Computed values

the Pt(111)–orthorhombic perovskite-type YAlO$_{3}$(100) interface was studied in r2SCAN+rVV10 with HSE06 band edges, where its E$_{c}$ − E$_{F}$ at the interface equals 3.99 eV. the Fm-3m Cu(110)/Pm-3m Na$_{3}$OCl(110) contact was studied in r2SCAN+rVV10 with HSE06 band edges (remark: this method failed a lab check: a barrier's change between two metals on one substrate), where its E$_{c}$ − E$_{F}$ at the interface equals 1.20 eV and its E$_{F}$ − E$_{v}$ at the interface equals 2.47 eV. a SrSi contact to Si(111) was studied in r2SCAN with HSE06 band edges, where its E$_{c}$ − E$_{F}$ at the interface equals 0.682 eV and its E$_{F}$ − E$_{v}$ at the interface equals 0.437 eV. Within r2SCAN+rVV10 with HSE06 band edges, the R-3m PtCoO$_{2}$(01-12)/Fd-3m ZnGa$_{2}$O$_{4}$(110) contact (remark: this method failed a lab check: a barrier's change between two metals on one substrate) is found to have an E$_{c}$ − E$_{F}$ at the interface of 1.66 eV and an E$_{F}$ − E$_{v}$ at the interface of 2.76 eV. Within r2SCAN+rVV10 with HSE06 band edges, the P4/nmm Ta$_{2}$Se(001)/F-43m CdSe(110) contact (remark: this method failed a lab check: a barrier's change between two metals on one substrate) is found to have an E$_{c}$ − E$_{F}$ at the interface of -0.302 eV and an E$_{F}$ − E$_{v}$ at the interface of 1.69 eV. a Rh$_{2}$Si contact to SiGe(001) was studied in r2SCAN with HSE06 band edges, where its E$_{c}$ − E$_{F}$ at the interface equals 0.784 eV and its E$_{F}$ − E$_{v}$ at the interface equals 0.250 eV. P6/mmm TaB2(10-11) on P63/mmc SrCuAs(10-10), fit 3 was studied in r2SCAN+rVV10 with HSE06 band edges (remark: this method failed a lab check: a barrier's change between two metals on one substrate), where its E$_{c}$ − E$_{F}$ at the interface equals 0.649 eV and its E$_{F}$ − E$_{v}$ at the interface equals -0.124 eV. Within r2SCAN with HSE06 band edges, a V$_{3}$Si contact to SiGe(110) is found to have an E$_{c}$ − E$_{F}$ at the interface of 0.590 eV and an E$_{F}$ − E$_{v}$ at the interface of 0.444 eV. single-layer GaTe in contact with Pd(100) was studied in r2SCAN+rVV10 with HSE06 band edges (remark: this method failed a lab check: a barrier's change between two contacts, against spectra), where its E$_{c}$ − E$_{F}$ at the interface equals 0.974 eV and its E$_{F}$ − E$_{v}$ at the interface equals 1.15 eV. Within r2SCAN+rVV10 with HSE06 band edges, P63/mmc Ti2AlN(0001) on I-42d ZnSiAs2(110), fit 2 (remark: this method failed a lab check: a barrier's change between two metals on one substrate) is found to have an E$_{c}$ − E$_{F}$ at the interface of 0.829 eV and an E$_{F}$ − E$_{v}$ at the interface of 0.865 eV. Within r2SCAN+rVV10 with HSE06 band edges, single-layer HfSe$_{2}$ in contact with Ca$_{2}$N (remark: this method failed a lab check: a barrier's change between two contacts, against spectra) is found to have an E$_{c}$ − E$_{F}$ at the interface of 0.0672 eV and an E$_{F}$ − E$_{v}$ at the interface of 1.07 eV. Within r2SCAN+rVV10 with HSE06 band edges, the Fm-3m Ag(111)/R-3m RbNdSe$_{2}$(10-14) contact, coincidence cell 2 (remark: this method failed a lab check: a barrier's change between two metals on one substrate; 4f levels left out) is found to have an E$_{c}$ − E$_{F}$ at the interface of 0.646 eV and an E$_{F}$ − E$_{v}$ at the interface of 1.86 eV.